Calculated properties

1. amorphous-phase GeSe2, one H2O molecule: rev-vdW-DF2 on r2SCAN+rVV10 geometries (remark: not checked against measurements; a learned potential made the glass) insertion energy at the most favorable site (from the gas phase, negative when bound, median across 5 cells) -0.50 eV
2. amorphous Al3O3N, one N2 molecule: r2SCAN+rVV10 (remark: not checked against measurements; a learned potential made the glass; for the intact gas, which may also react with the glass) insertion energy at the most favorable site (from the gas phase, negative when bound, median across 5 cells) 1.76 eV, zero-point-corrected solution energy at the lowest-energy site (gas-phase reference, negative when bound, median over 5 cells) 1.82 eV